When triclinic Fe-Co compound Fe₂Co in P1̄, #2 is calculated with r²SCAN with spin–orbit coupling, the orbital moment of Co with magnetisation in the [1 −0.40 0.27] direction is 0.074 Bohr magnetons and the orbital moment of Co with magnetisation in the [−0.14 1 0.63] direction is 0.075 Bohr magnetons.
When IrGaAl in Pnma is calculated with r2SCAN meta-GGA, the Vzz(Ir) is -20.6 ×10²¹ V/m², the (Vxx − Vyy)/Vzz at the Ir site is 0.05, the magnitude of the Ir quadrupole coupling constant is 406 MHz and the position of the highest-frequency peak in the iridium NQR spectrum is 203 MHz.
We ran r²SCAN with spin–orbit coupling on tetragonal Fe-Rh-Ga compound FeRh₄Ga₅ in P4/mmm, #123 and found that its μ_orb of Fe (spins ∥ a) is 0.057 Bohr magnetons.
When V3WIr4 in Cmmm is calculated with r²SCAN with spin–orbit coupling, the magnetocrystalline anisotropy coefficient is 0.17 MJ/m³ and the MCA energy is 0.12 meV per magnetic atom.
When orthorhombic Fe₅O₄F₈ in Cmmm, #65 is calculated with r²SCAN with spin–orbit coupling, the magnetocrystalline anisotropy coefficient is 0.31 MJ/m³, the MCA energy is 0.075 meV per magnetic atom, the anisotropy field is 3.2 T, the magnetic hardness parameter κ is 2.58 and the theoretical (BH)_max is 12 kJ/m³.
We ran r2SCAN meta-GGA on hexagonal titanium silver antimonide (Ti₅AgSb₃) in P6₃/mcm, #193 and found that its universal anisotropy is 0.24.
We ran r²SCAN with spin–orbit coupling on orthorhombic Fe-Rh-Ir compound FeRhIr₄ in Pmmm, #47 and found that its Fe orbital moment for magnetization along the b axis is 0.093 Bohr magnetons and its Rh orbital magnetic moment (spin quantization axis along c) is -0.015 Bohr magnetons.
We ran r2SCAN meta-GGA on tetragonal ordered Hf₂.₅Ti₀.₅Fe₂ in P4/mmm, #123 and found that its average volume per atom is 16.4 Å³ per atom.
When tetragonal Cs₂IrCl₅F in I4mm, #107 is calculated with r²SCAN+rVV10, the energy separation between the spin-up and spin-down valence-band maxima is 0.24 eV.
When monoclinic Fr₅Sb₂Br₁₂ in C2/m, #12 is calculated with r²SCAN+rVV10, the density of states at the Fermi level with spin-orbit coupling is 0.35 per eV per atom.
When orthorhombic CrAsS in Pca2₁, #29 is calculated with r²SCAN with spin–orbit coupling, the Cr orbital magnetic moment (spin quantization axis along c) is -0.014 Bohr magnetons and the Cr orbital moment for magnetization along the b axis is -0.014 Bohr magnetons.
When Tl2CuAuCl6 in I4/mmm is calculated with r²SCAN+rVV10, the Vzz(Au) is -1.92 ×10²¹ V/m², the (Vxx − Vyy)/Vzz at the Au site is 0.00, the magnitude of the Au quadrupole coupling constant is 25.4 MHz and the position of the highest-frequency peak in the gold NQR spectrum is 12.7 MHz.
When tetragonal Co-Ni-Pt compound CoNiPt₂ in P4/mmm, #123 is calculated with r²SCAN with spin–orbit coupling, the Ni orbital magnetic moment (spin quantization axis along c) is 0.021 Bohr magnetons, the Pt orbital magnetic moment (spin quantization axis along c) is 0.096 Bohr magnetons, the μ_orb of Co (spins ∥ a) is 0.075 Bohr magnetons, the μ_orb of Ni (spins ∥ a) is 0.031 Bohr magnetons and the μ_orb of Pt (spins ∥ a) is 0.099 Bohr magnetons.
When tetragonal CuIn₃P₂Te₂ in P4̄m2, #115 is calculated with HSE06 with spin–orbit coupling, the conductivity-to-relaxation-time ratio (undoped, a direction, 300 K) is 1.8e-06 ×10¹⁸ per Ω m s and the c-axis electrical conductivity per relaxation time σ/τ of the undoped material at 300 K is 1.5e-06 ×10¹⁸ per Ω m s.
When the point defect Nb_Zr in monoclinic lanthanum zirconate (La₂Zr₂O₇) in C2/m, #12 (in the growth that favours it most) is calculated with r²SCAN with HSE06 band edges, the charge-state +1 formation energy (EF at the VB maximum) is -3.84 eV, the charge-state 0 formation energy (EF at the VB maximum) is 0.89 eV and the charge-state -1 formation energy (EF at the VB maximum) is 6.22 eV.
When rhombohedral Ce-Ir-Be compound Ce₂Ir₃Be in R3̄m, #166 is calculated with r2SCAN meta-GGA, the Vzz(Ir) is 41.9 ×10²¹ V/m², the (Vxx − Vyy)/Vzz at the Ir site is 0.43, the magnitude of the Ir quadrupole coupling constant is 826 MHz and the position of the highest-frequency peak in the iridium NQR spectrum is 426 MHz.
When the point defect Scᵢ in orthorhombic perovskite scandium aluminate is calculated with r²SCAN with HSE06 band edges (remark: further charges may be stable), the trap level Et − Ev (+2/+3) is 4.68 eV, the trap depth Ec − Et (+2/+3) is 1.89 eV and the trap depth Ec − Et (+1/+2) is 1.68 eV.
When the point defect La_Ba in hexagonal Ba₃Te₂O₉ in P6₃/mmc, #194 (site 2c at 1/3 2/3 0.25, in the growth that favours it most) is calculated with r²SCAN with HSE06 band edges, the charge-state +1 formation energy (EF at the VB maximum) is -1.88 eV and the charge-state -1 formation energy (EF at the VB maximum) is 5.29 eV.
We ran r²SCAN with HSE06 band edges on the point defect Asᵢ in rhombohedral barium arsenate (Ba₃(AsO₄)₂) in R3̄m, #166 (in the growth that favours it most) and found that its charge-state +2 formation energy (EF at the VB maximum) is -1.29 eV and its charge-state +1 formation energy (EF at the VB maximum) is 0.90 eV.
When a neutral Ti vacancy in Ti3Pd5 in P4/mmm (site 2h at 0.5 0.5 0.36, Ti-rich) is calculated with r2SCAN meta-GGA (remark: ends as Pd on Ti's site beside a vacancy of Pd), the total moment difference (final − initial) is 0.0 Bohr magnetons.
We ran r2SCAN meta-GGA on Sn at infinite dilution in cubic niobium monoxide (NbO) in Pm3̄m, #221 (remark: it replaces Nb) and found that its binding energy Eb of the most strongly bound adjacent solute–vacancy pair is 1.32 eV.
When Ba4Nb3O10 in I4/mmm is calculated with r2SCAN meta-GGA, the light transmittance τv of a 10 nm layer is 96 % and the hyperbolic window width is 0.00 eV.
We ran r²SCAN with HSE06 band edges on Cd on Ag's site in Ag2W2O7 in P-1 (site 2i at 0.22 0.21 0.25, in equilibrium with the phases into which the crystal would decompose) and found that its charge-state +1 formation energy (EF at the VB maximum) is -0.47 eV.
When tetragonal Ba-Rh-Ir-Sn compound Ba₂Rh₃IrSn₄ in P4̄m2, #115 is calculated with r2SCAN meta-GGA, the magnitude of the Ir quadrupole coupling constant is 124 MHz and the position of the highest-frequency peak in the iridium NQR spectrum is 62.2 MHz.